DFT results

InSn5 (space group P-1) | r²SCAN | interband imaginary permittivity ε″ at 3 eV 6.0 | interband imaginary permittivity ε″ at 5 eV 4.3
BaNi₅Si₂ (space group Immm, orthorhombic) | r²SCAN | interband imaginary permittivity ε″ at 0.5 eV 58 | interband imaginary permittivity ε″ at 0.75 eV 40 | interband imaginary permittivity ε″ at 1 eV 31 | interband imaginary permittivity ε″ at 1.25 eV 31 | interband imaginary permittivity ε″ at 1.5 eV 26 | interband imaginary permittivity ε″ at 2 eV 18
UFeGeN (space group P4/nmm, tetragonal) | r²SCAN | interband imaginary permittivity ε″ at 0.5 eV 34 | interband imaginary permittivity ε″ at 0.75 eV 36 | interband imaginary permittivity ε″ at 1 eV 29 | interband imaginary permittivity ε″ at 1.25 eV 25 | interband imaginary permittivity ε″ at 1.5 eV 18 | interband imaginary permittivity ε″ at 2 eV 15
NdNiGe₃ (space group Cmmm, orthorhombic) | r²SCAN | interband imaginary permittivity ε″ at 3 eV 15 | interband imaginary permittivity ε″ at 5 eV 11
Ta₄CuGe (space group P4/mcc, tetragonal) | r²SCAN | interband imaginary permittivity ε″ at 0.5 eV 56 | interband imaginary permittivity ε″ at 0.75 eV 37 | interband imaginary permittivity ε″ at 1 eV 29 | interband imaginary permittivity ε″ at 1.25 eV 25 | interband imaginary permittivity ε″ at 1.5 eV 24 | interband imaginary permittivity ε″ at 2 eV 24
Pu(BH₄)₂ (space group R3̄m, rhombohedral) | r²SCAN | interband imaginary permittivity ε″ at 0.5 eV 7.6 | interband imaginary permittivity ε″ at 0.75 eV 5.8 | interband imaginary permittivity ε″ at 1 eV 6.9 | interband imaginary permittivity ε″ at 1.25 eV 5.0 | interband imaginary permittivity ε″ at 1.5 eV 3.9 | interband imaginary permittivity ε″ at 2 eV 1.7
Ba₂Au₃AlSn₄ (space group P4̄m2, tetragonal) | r²SCAN | interband imaginary permittivity ε″ at 3 eV 14 | interband imaginary permittivity ε″ at 5 eV 6.1
Sr2AuIn (space group P4/mmm) | r²SCAN | interband imaginary permittivity ε″ at 0.5 eV 68 | interband imaginary permittivity ε″ at 0.75 eV 48 | interband imaginary permittivity ε″ at 1 eV 28 | interband imaginary permittivity ε″ at 1.25 eV 13 | interband imaginary permittivity ε″ at 1.5 eV 9.7 | interband imaginary permittivity ε″ at 2 eV 7.0
Hf₂Al₃Ge₃ (space group P4̄m2, tetragonal) | r²SCAN | interband imaginary permittivity ε″ at 3 eV 26 | interband imaginary permittivity ε″ at 5 eV 12
Y₃PdAl₂ (space group P4/mmm, tetragonal) | r²SCAN | interband imaginary permittivity ε″ at 0.5 eV 32 | interband imaginary permittivity ε″ at 0.75 eV 34 | interband imaginary permittivity ε″ at 1 eV 40 | interband imaginary permittivity ε″ at 1.25 eV 25 | interband imaginary permittivity ε″ at 1.5 eV 25 | interband imaginary permittivity ε″ at 2 eV 24
MgIrSn (space group Pnma, orthorhombic) | r²SCAN | interband imaginary permittivity ε″ at 0.5 eV 30 | interband imaginary permittivity ε″ at 0.75 eV 26 | interband imaginary permittivity ε″ at 1 eV 18 | interband imaginary permittivity ε″ at 1.25 eV 14 | interband imaginary permittivity ε″ at 1.5 eV 17 | interband imaginary permittivity ε″ at 2 eV 14
La₂PtGa₅ (space group Cmcm, orthorhombic) | r²SCAN | interband imaginary permittivity ε″ at 3 eV 18 | interband imaginary permittivity ε″ at 5 eV 7.1
NbPd₄Pt₄ (space group I4/mmm, tetragonal) | r²SCAN | interband imaginary permittivity ε″ at 0.5 eV 80 | interband imaginary permittivity ε″ at 0.75 eV 55 | interband imaginary permittivity ε″ at 1 eV 44 | interband imaginary permittivity ε″ at 1.25 eV 43 | interband imaginary permittivity ε″ at 1.5 eV 43 | interband imaginary permittivity ε″ at 2 eV 33
TaNiTe2 (space group Pmna) | r2SCAN+rVV10 | interband imaginary permittivity ε″ at 3 eV 11 | interband imaginary permittivity ε″ at 5 eV 9.8
Ru2Rh4Pd (space group R-3m) | r²SCAN | interband imaginary permittivity ε″ at 3 eV 17 | interband imaginary permittivity ε″ at 5 eV 4.0
IrCu3 (space group R-3m) | r²SCAN | interband imaginary permittivity ε″ at 0.5 eV 80 | interband imaginary permittivity ε″ at 0.75 eV 38 | interband imaginary permittivity ε″ at 1 eV 33 | interband imaginary permittivity ε″ at 1.25 eV 25 | interband imaginary permittivity ε″ at 1.5 eV 22 | interband imaginary permittivity ε″ at 2 eV 20
Y₂Pt₂Ge (space group C2/c, monoclinic) | r²SCAN | interband imaginary permittivity ε″ at 3 eV 9.8 | interband imaginary permittivity ε″ at 5 eV 8.7
Nb2NiTe5 (space group Cmcm) | r2SCAN+rVV10 | interband imaginary permittivity ε″ at 3 eV 8.9 | interband imaginary permittivity ε″ at 5 eV 7.5
La₆P₂NS₃ (space group C2/m, monoclinic) | r2SCAN+rVV10 | interband imaginary permittivity ε″ at 0.5 eV 36 | interband imaginary permittivity ε″ at 0.75 eV 11 | interband imaginary permittivity ε″ at 1 eV 4.2 | interband imaginary permittivity ε″ at 1.25 eV 2.2 | interband imaginary permittivity ε″ at 1.5 eV 1.3 | interband imaginary permittivity ε″ at 2 eV 0.62
Ca2NiPt4Ge3 (space group P-4m2) | r²SCAN | interband imaginary permittivity ε″ at 3 eV 8.2 | interband imaginary permittivity ε″ at 5 eV 7.1
K₃Mn₄F₁₂ (space group Im3̄m, cubic) | r2SCAN+U | interband imaginary permittivity ε″ at 0.5 eV 2.9 | interband imaginary permittivity ε″ at 0.75 eV 0.69 | interband imaginary permittivity ε″ at 1 eV 0.26 | interband imaginary permittivity ε″ at 1.25 eV 0.13 | interband imaginary permittivity ε″ at 1.5 eV 0.09 | interband imaginary permittivity ε″ at 2 eV 0.02
Ni₄InSi (space group Pmc2₁, orthorhombic) | r²SCAN | interband imaginary permittivity ε″ at 3 eV 9.7 | interband imaginary permittivity ε″ at 5 eV 9.5
CaMgAu₂Ga (space group I4̄m2, tetragonal) | r²SCAN | interband imaginary permittivity ε″ at 3 eV 6.1 | interband imaginary permittivity ε″ at 5 eV 5.1
Sc₅CoAl₄ (space group P4/mmm, tetragonal) | r²SCAN | interband imaginary permittivity ε″ at 0.5 eV 24 | interband imaginary permittivity ε″ at 0.75 eV 25 | interband imaginary permittivity ε″ at 1 eV 21 | interband imaginary permittivity ε″ at 1.25 eV 23 | interband imaginary permittivity ε″ at 1.5 eV 28 | interband imaginary permittivity ε″ at 2 eV 24